{"compound": "HfZrTi2Se8", "space_group": "C2/m", "system": "sheet, 1 layer", "method": "r²SCAN+rVV10", "computed bandgap energy [eV]": 0.18}
{"compound": "Fe₃Ni₇ (100) surface", "space_group": "C2/m", "system": "12.4 Å slab", "method": "EAM (force field)", "surface energy σ [J/m²]": 1.92}